{"formula": "6-layer stack of WS2 in AbA BcB AbA BcB CaC BcB stacking", "case": "stacking listed bottom to top, anions in uppercase", "xc": "HSE06 on r2SCAN+rVV10 geometries", "remark": "not checked against measurements", "contribution of layer 5 from the bottom to the conduction band minimum [%]": 0.00, "contribution of layer 6 from the bottom to the conduction band minimum [%]": 0.00}
{"formula": "6-layer stack of BN in Ab Ca Bc Ca Ab Bc stacking", "case": "stacking listed bottom to top, anions in uppercase", "xc": "HSE06 on r2SCAN+rVV10 geometries", "remark": "not checked against measurements", "contribution of layer 5 from the bottom to the conduction band minimum [%]": 37, "contribution of layer 6 from the bottom to the conduction band minimum [%]": 26}